Simulation summary

Calculations on AgLi2CuS2 (P-6m2) with PBE yield a formation energy of -0.58 eV per atom. Calculations on VAl3O6 (R3) with PBE yield a formation energy of -2.73 eV per atom.